Calculated properties

Calculations on CsCrSe2(11-20) [R-3m, #166] (3.9 Å film) with r2SCAN meta-GGA yield a surface energy γ of 0.23 J m-2. Calculations on the (11-20) surface of SrCa2Zn2Si2 [R-3m] (8.3 Å film) with DFT (PBEsol) yield a surface energy γ of 0.97 J m-2. With MS1, we obtain for MgVO3(010) [Cmcm, #63] (20.3 Å film) (remark: doubtful: it includes the strain energy of another functional's geometry) a surface energy γ of 0.91 J m-2. With r2SCAN meta-GGA, we obtain for the (100) surface of LaHfNbN3 [P21/m] (5.6 Å film) a surface energy γ of 1.96 J m-2. With DFT-LDA, we obtain for Pt2CuIn(100) [I4/mmm, #139] (8.1 Å film) (remark: doubtful: it includes the strain energy of another functional's geometry) a surface energy γ of 1.92 J m-2. With PET-OMat-S (machine-learned potential), we obtain for Pb3SnSe3Te(110) [P4mm, #99] (15.7 Å film) a surface energy γ of 0.16 J m-2. With HSE06 hybrid DFT, we obtain for the (100) surface of YPd2Si [Pnma] (3.6 Å film) (remark: doubtful: it includes the strain energy of another functional's geometry) a surface energy γ of 1.58 J m-2. With MEAM (force field), we obtain for Pt3Cu2(10-11) [R-3m, #166] (9.4 Å film) a surface energy γ of 1.80 J m-2. With DFT-LDA, we obtain for the (010) surface of ZnSnAsSb [Cc] (8.6 Å film) (remark: doubtful: it includes the strain energy of another functional's geometry) a surface energy γ of 0.69 J m-2. With r2SCAN+SOC, we obtain for WRh2(101) [I4_1/amd, #141] (7.6 Å film) (remark: doubtful: it includes the strain energy of another functional's geometry) a surface energy γ of 3.17 J m-2. With MACE-MPA-0 (machine-learned potential), we obtain for the (100) surface of Sr2AlBiO6 [I4/m] (5.6 Å film) a surface energy γ of 0.69 J m-2. With DFT (PBEsol), we obtain for Zr4NbN4(100) [I4/m, #87] (3.5 Å film) a surface energy γ of 2.33 J m-2. With DFT-LDA, we obtain for Ca2SnTe3(100) [Immm, #71] (8.9 Å film) (remark: doubtful: it includes the strain energy of another functional's geometry) a surface energy γ of 0.55 J m-2. With r2SCAN meta-GGA, we obtain for TaNb5Ru6(010) [Immm, #71] (10.3 Å film) a surface energy γ of 2.77 J m-2. With r2SCAN meta-GGA, we obtain for Pt2SnBi(11-20) [P-6m2, #187] (4.2 Å film) a surface energy γ of 0.58 J m-2. Calculations on the (100) surface of HfRhNiZn [I-4m2] (6.0 Å film) with DFT (PBEsol) yield a surface energy γ of 2.15 J m-2.